acac(ads) + CH3CH2OH(ads) → Hacac(ads) + CH3CH2O(ads) on Ir(111), Hacac: acetylacetone (enol), acac: acetylacetonate by rev-vdW-DF2 (remark: this method missed its lab check; the saddle is only one stage's, and another may be higher; DFT didn't follow the whole path; the top lies below the separated reactants or products) => activation energy relative to the separately adsorbed reactants -0.09 eV
TiI4(ad) + Al(CH3CH(CH2)CH3)3(ad) → TiI3(ad) + Al(CH3CH(CH2)CH3)3I(ad) on Al3Ti(110) (Al-terminated) by optB88-vdW//rev-vdW-DF2 (remark: the same calculation in rev-vdW-DF2 missed its lab check) => activation energy relative to the separately adsorbed reactants 0.09 eV
reaction RuH2* + H* → RuH* + H2* on the Ru(0001) surface by r2SCAN+rVV10//rev-vdW-DF2 (remark: the same calculation in rev-vdW-DF2 missed its lab check) => activation energy relative to the separately adsorbed reactants 1.11 eV
cyclo[CCHCH(O)CHCHCH](ads) + O(ads) → cyclo[CCCH(O)CHCHCH](ads) + OH(ads) on Mo(110) by rev-vdW-DF2 (remark: this method missed its lab check) => activation energy relative to the separately adsorbed reactants 1.92 eV
reaction Rh(hfac)(CO)2* + O* → Rh(CO)2* + CF3C(O)2CHC(CF3)O* on Rh(111), hfac: hexafluoroacetylacetonate by rev-vdW-DF2 (remark: this method missed its lab check; the saddle is only one stage's, and another may be higher; DFT didn't follow the whole path) => activation energy relative to the separately adsorbed reactants 1.30 eV
the reaction CH3CH(CH3)NCH* + O* → CH3CH(CH3)NC* + OH* on Ni(111) by RPBE//rev-vdW-DF2 => activation energy relative to the separately adsorbed reactants 1.30 eV
Me-amd* + HCOOH* → HMe-amd* + HCOO* on the Cu(111) surface, HMe-amd: N,N'-dimethylacetamidine, Me-amd: N,N'-dimethylacetamidinate by rev-vdW-DF2 (remark: this method missed its lab check; the top lies below the separated reactants or products) => activation energy relative to the separately adsorbed reactants -0.01 eV